{"formula": "TaCrB4", "sg": "P6/mmm, no. 191", "case": "(11-20) face, film thickness 7.6 Å", "xc": "PBEsol", "surface energy σ [J m-2]": 3.01}
{"formula": "TiNiSi-type TiPtGe", "case": "(010) face, film thickness 7.7 Å", "xc": "LDA", "density of electronic states g(E) within roughly 0.2 eV on either side of the Fermi level [states/eV per atom]": 0.831}
{"formula": "ordered GaP0.5Sb0.5", "sg": "I-42d, no. 122", "case": "(110) face, film thickness 4.1 Å", "xc": "r2SCAN+D3(BJ)", "ionization potential [eV]": 5.36}
{"formula": "ordered MoS0.5SeTe0.5", "sg": "P3m1, no. 156", "case": "neutral point defect V_Mo (next to 3 S and 3 Se), supercell size: 24 atoms, reference: pure elements", "xc": "rSCAN", "remark": "doubtful: it includes the strain energy of another functional's geometry", "E_f [eV]": 5.87}
{"formula": "Ti2TeSe6", "case": "V substituting for Te in a sheet, 1 in 5", "xc": "r²SCAN", "ΔE_sub [eV]": -2.34}
{"formula": "Sn2TeSe6", "case": "neutral point defect Te_Sn in a sheet, supercell size: 27 atoms, reference: pure elements", "xc": "PET-OMat-S (machine-learned potential)", "E_f [eV]": 1.00}
{"formula": "ordered Zr0.6Ti0.4O", "sg": "C2/m, no. 12", "xc": "OFR2", "remark": "doubtful: it includes the strain energy of another functional's geometry", "ΔH_mix relative to TiO (C2/m) and ZrO (C2/m) [meV atom⁻¹]": 26.69}
{"formula": "Hf2CoNi6", "sg": "C2/m, no. 12", "case": "(001) face, film thickness 5.9 Å", "xc": "PBEsol+DMFT", "highest long-lived on-site d-electron moment in the paramagnetic (PM) phase [Bohr magnetons]": 0.506, "largest instantaneous d-electron local moment [Bohr magnetons]": 1.484, "ratio of the quasiparticle effective mass to the band mass": 1.677}
{"formula": "Ti2Ni", "sg": "Fd-3m", "case": "Pb substituting for Ti (14-fold site), 1 in 16", "xc": "r²SCAN", "density of electronic states g(E) within roughly 0.4 eV on either side of the Fermi level [states/eV per atom]": 1.168}
{"formula": "AcZnPO", "sg": "P4/nmm, no. 129", "case": "(100) face, film thickness 14.3 Å", "xc": "mBEEF", "electron affinity (EA) [eV]": 2.65}
{"formula": "Fr2TaOCl5", "sg": "I4mm, no. 107", "xc": "PBEsol", "electron effective mass [m₀]": 1.54}
{"formula": "Ti5NbCo4", "sg": "P4/mmm, no. 123", "case": "(110) face, film thickness 8.3 Å", "xc": "BEEF-vdW", "remark": "doubtful: it includes the strain energy of another functional's geometry", "surface energy σ [J m-2]": 1.98}
{"formula": "V3Fe", "sg": "Pm-3n, no. 223", "case": "point defect Ni_Fe, substituted fraction x = 1/8", "xc": "r²SCAN", "lattice parameter a [Å]": 4.618, "average distance from the impurity site to the 12 nearest atoms [Å]": 2.603, "relative change in volume per atom [%]": 0.201}
{"formula": "Fr2AlSb2", "sg": "C2/c, no. 15", "case": "point defect Cd_Al, substituted fraction x = 1/6", "xc": "HSE06", "remark": "doubtful: this method may have relaxed the cell to another structure than the given one", "ΔE_sub [eV]": -0.18}
{"formula": "calcium titanate-type magnesium aluminium oxide", "case": "point defect Cd_Al, substituted fraction x = 1/20", "xc": "r²SCAN", "total magnetization of the cell [Bohr magnetons]": 1, "largest atomic spin magnetic moment [Bohr magnetons]": 0.282}
{"formula": "YSc2In3Te6", "sg": "C2/m", "case": "Cd substituting for In (site 2 of 2), 1 in 9", "xc": "HSE06", "computed occupied-unoccupied gap [eV]": 0.000}
{"formula": "MgLa2Y", "sg": "I-4m2, no. 119", "case": "neutral point defect Mg_La (site 2 of 2), 36-atom simulation cell", "xc": "r²SCAN", "mean radial shift ⟨Δr⟩ of the defect's first neighbours (negative if inward) [Å]": -0.044, "largest host-atom relaxation distance [Å]": 0.139}
{"formula": "ordered Hg0.25Mg0.25Zn0.5Te", "sg": "Pm, no. 6", "xc": "HSE06", "atomic volume [Å3/atom]": 31.6}
{"formula": "NiTa2S6", "sg": "C2/m, no. 12", "case": "two-dimensional crystal, 2L", "xc": "HSE12s", "remark": "doubtful", "electron affinity (EA) [eV]": 5.66}
{"formula": "Sr2Pt4Zn3In", "sg": "P-4m2, no. 115", "case": "neutral point defect Sr_Pt (site 1 of 3), supercell size: 30 atoms, reference: pure elements", "xc": "r²SCAN", "E_f [eV]": 2.41}
{"formula": "BaCuCrTe3", "sg": "P21/m", "case": "neutral Te vacancy (next to 1 Cr and 3 Cu), 24-atom cell", "xc": "r²SCAN", "mean radial shift ⟨Δr⟩ of the defect's first neighbours (negative if inward) [Å]": -0.394, "largest host-atom relaxation distance [Å]": 1.341}
{"formula": "K4PdAs2", "sg": "R-3m", "case": "(0001) surface, 9.2 Å film", "xc": "HSE06", "remark": "doubtful: it includes the strain energy of another functional's geometry", "surface energy σ [J m-2]": 0.15}
{"formula": "potassium trifluorostannate(II) (KSnF3)", "sg": "R-3, no. 148", "case": "(10-11) face, film thickness 21.4 Å", "xc": "LDA", "electron affinity (EA) [eV]": 1.51}
{"formula": "Hf2PdNi3Al2", "sg": "P-4m2", "case": "neutral Al-on-Hf antisite, 32-atom cell", "xc": "LDA", "density of electronic states g(E) within roughly 0.4 eV on either side of the Fermi level [states/eV per atom]": 0.601}